Simulation summary

Q: What does r²SCAN give for Nb2Ir2InSb (space group No. 122)?
A: The volume is 19.9 Å³/atom.

Q: What does r²SCAN give for BaCaAu4In2 (space group No. 166)?
A: The volume is 25.0 Å³/atom.

Task: estimate the r²SCAN result for YNiSn2 (space group Cmcm).
Answer: volume 21.9 Å³/atom

Q: What does r²SCAN give for Li3U2HfS6 (space group No. 12)?
A: The volume is 19.8 Å³/atom.

Task: estimate the r²SCAN result for La3Ni6Zn5 (space group Immm).
Answer: volume 16.9 Å³/atom

Task: estimate the r²SCAN result for Ti5Co3 (space group P63/mcm).
Answer: volume 14.0 Å³/atom

Task: estimate the r2SCAN+rVV10 result for Ba2CrS3 (space group Pnma).
Answer: volume 26.7 Å³/atom

Task: estimate the r²SCAN result for Li8P2Se (space group No. 71).
Answer: volume 14.5 Å³/atom

Q: What does r²SCAN give for ZrNbO4 (space group Cmmm)?
A: The volume is 12.4 Å³/atom.

Q: What does r²SCAN give for Cu5Sb (space group No. 65)?
A: The volume is 13.3 Å³/atom.

Task: estimate the r²SCAN result for Cu4ZnFeGe2S8 (space group Amm2).
Answer: volume 18.5 Å³/atom

Q: What does r²SCAN give for Zr2Ni2Bi (space group No. 127)?
A: The volume is 17.9 Å³/atom.